Computed values

orthorhombic Ge2N2O (space group Cmc21, #36), (110) surface / HSE06, with the vacuum from r2SCAN / electron affinity by HSE06 3.46 eV / ionisation energy by HSE06 7.91 eV